Computed values

* B1 YN, biaxially strained by +1.5% in the (001) plane: PET-OMAD-S (machine-learned potential) lowest optical phonon at the zone centre (negative if imaginary) 183.2 cm⁻¹
* CdO (Fm-3m), -1.6% biaxial strain in the (001) plane: PET-OMAD-S (machine-learned potential) lowest optical phonon at the zone centre (negative if imaginary) 213.7 cm⁻¹
* tetragonal Cd-Pd-Au compound CdPdAu₆ (I4/mmm): PET-OMat-S (machine-learned potential) lowest optical phonon at the zone centre (negative if imaginary) 47.15 cm⁻¹
* rhombohedral ordered Ga₀.₆Al₀.₄As (R3m): DFT (PBEsol) lowest optical phonon at the zone centre (negative if imaginary) 42.77 cm⁻¹, mean lattice thermal conductivity at 300 K 29.43 W/(m K), lattice thermal conductivity across the c axis at 300 K 33.08 W/(m K), mean lattice thermal conductivity at 300 K with a single isotope of each element 29.83 W/(m K)
* tetragonal AgNiP (silver nickel phosphide) (I4/mmm): PET-OMat-S (machine-learned potential) lowest optical phonon at the zone centre (negative if imaginary) 56.97 cm⁻¹
* Cu2SnS3 (Imm2), -1% biaxial strain in the (001) plane: r2SCAN meta-GGA lowest optical phonon at the zone centre (negative if imaginary) 65.23 cm⁻¹
* hexagonal MgTa₃B₈ (magnesium tantalum boride) (P6/mmm): DFT (PBEsol) lowest optical phonon at the zone centre (negative if imaginary) 87.55 cm⁻¹
* rhombohedral Ba₂CaV₂O₈ (barium calcium vanadium oxide) (R3̄m): PET-OMat-S+D3(BJ) (machine-learned potential) lowest optical phonon at the zone centre (negative if imaginary) -124.3 cm⁻¹
* tetragonal V-Ni compound V₂Ni₃ (I4/mmm), in the V₂Pd₃ lattice: PET-OMat-S (machine-learned potential) lowest optical phonon at the zone centre (negative if imaginary) 67.16 cm⁻¹
* rhombohedral Pd-Cu-Sn compound Pd₂CuSn₄ (R3̄m), strained +5.4% in shear between [0001] and [11̄00]: HSE06 hybrid DFT lowest optical phonon at the zone centre (negative if imaginary) 46.82 cm⁻¹
* monoclinic CaLaZnTaO₆ (Cm): HISS+SOC lowest optical phonon at the zone centre (negative if imaginary) 70.16 cm⁻¹
* rhombohedral VGaF₆ (vanadium gallium fluoride) (R3̄): SevenNet-l3i5 (machine-learned potential) lowest optical phonon at the zone centre (negative if imaginary) 72.40 cm⁻¹
* monoclinic ordered CaSn₀.₅Ge₀.₅Te₂ (P2/m): B3LYP lowest optical phonon at the zone centre (negative if imaginary) -60.94 cm⁻¹
* monoclinic CaO₂ (calcium oxide) (C2/c), biaxially strained by -1.5% in the (001) plane: DFT (PBEsol) lowest optical phonon at the zone centre (negative if imaginary) 169.8 cm⁻¹, mean lattice thermal conductivity at 300 K 13.97 W/(m K), mean lattice thermal conductivity at 300 K with a single isotope of each element 14.17 W/(m K)
* trigonal Ti₅MoAl₂C₄ (titanium molybdenum aluminum carbide) (P3m1): SevenNet-l3i5 (machine-learned potential) lowest optical phonon at the zone centre (negative if imaginary) 52.63 cm⁻¹
* rhombohedral Na₇BiO₆ (sodium bismuth oxide) (R3): DFT (PBEsol) lowest optical phonon at the zone centre (negative if imaginary) 79.32 cm⁻¹, mean electronic relative permittivity 3.600, long-wavelength refractive index (mean over directions) 1.897
* orthorhombic Ni-Pd-Ag compound NiPdAg₄ (Pmmm): r2SCAN meta-GGA lowest optical phonon at the zone centre (negative if imaginary) 53.44 cm⁻¹
* cubic Pd-Al compound PdAl (P2₁3), biaxially strained by +2% in the (001) plane: DFT (PBEsol) lowest optical phonon at the zone centre (negative if imaginary) 118.9 cm⁻¹
* monoclinic GeCu₂O₄ (C2/c), +2.4% uniaxial deformation along [100]: MACE-MPA-0+D3(BJ) (machine-learned potential) lowest optical phonon at the zone centre (negative if imaginary) 105.2 cm⁻¹
* tetragonal ordered Hf₁.₅Zr₀.₅Sn (P4̄m2), -1.5% biaxial strain parallel to (001), zero out-of-plane strain: PET-OMat-S (machine-learned potential) lowest optical phonon at the zone centre (negative if imaginary) 59.78 cm⁻¹
* trigonal Hg₃S₂Te (P3m1): DFT (PBEsol) lowest optical phonon at the zone centre (negative if imaginary) 16.24 cm⁻¹
* SiC (C2/m), -3.6% uniaxial strain along [100]: DFT-LDA lowest optical phonon at the zone centre (negative if imaginary) 210.5 cm⁻¹
* Zr4GaGeC2 (P-6m2): DFT (PBEsol) lowest optical phonon at the zone centre (negative if imaginary) 72.70 cm⁻¹, resistivity from phonons at 300 K (in the basal plane) 21.43 μΩ cm, resistivity from phonons at 300 K (along c) 40.33 μΩ cm, electron-phonon coupling constant λ 0.339, electrons' mean free path at 300 K 8.402 nm
* tetragonal Sr₂Ca₂Bi₂S (strontium calcium bismuth sulfide) (I4/mmm): PET-MAD-S 1.6 (machine-learned potential) lowest optical phonon at the zone centre (negative if imaginary) 51.82 cm⁻¹